First-principles data

Formula  Symmetry  System  Method  Ratio of coherences' conductivity κC to total lattice thermal conductivity at 300 K (Boltzmann equation, machine-learned force field) [%]  4ph share of the total scattering rate of heat-carrying phonons at 300 K (phonon BTE with an ML potential) [%]  Phonon MFP at 50% of cumulative κL at 300 K from the Boltzmann transport equation with an MLIP [nm]  MLIP lattice thermal conductivity in the a direction at 300 K from the phonon BTE [W/(m·K)]  MLIP-based phonon thermal conductivity in the b direction at 300 K from Boltzmann transport theory [W/(m·K)]  κL,c(300 K) from MLIP + phonon BTE [W/(m·K)]
monoclinic SiB4O8  C2  temperature: 300  Boltzmann equation in PET-MAD, on a structure that the potential relaxed and DFT didn't  0.46  4.2  123.2  65.65  36.30  36.69
rhombohedral HgBe4Te5  R3m  temperature: 300  Boltzmann equation in PET-MAD, on a structure that the potential relaxed and DFT didn't  1.73  13.3  30.7  7.53  7.53  1.52
monoclinic ordered Cs2Hg1.5Zn1.5SnSe6  C2/c  temperature: 300  Boltzmann equation in PET-MAD, on a structure that the potential relaxed and DFT didn't  36.65  15.6  39.7  0.42  0.44  0.28
BeSe  F-43m  temperature: 300, grain: 20  Boltzmann equation in PET-MAD, on a structure that the potential relaxed and DFT didn't  0.49  8.7  131.0  103.67  103.67  103.67
monoclinic PbCu2O2  C2/c  temperature: 300  Boltzmann equation in PET-MAD, on a structure that the potential relaxed and DFT didn't  4.94  16.1  20.7  3.65  2.87  3.51
triclinic Cu7AgP16  P1  temperature: 300  Boltzmann equation in PET-MAD, on a structure that the potential relaxed and DFT didn't  51.00  14.0  1.4  0.54  0.55  0.74
monoclinic RbHgAlTe3  C2/c  temperature: 300  Boltzmann equation in PET-MAD, on a structure that the potential relaxed and DFT didn't  27.00  18.0  11.0  0.39  0.26  0.41
orthorhombic NaGaSb4  Pnma  temperature: 300  Boltzmann equation in PET-MAD, on a structure that the potential relaxed and DFT didn't  11.44  14.7  9.2  0.48  1.65  0.48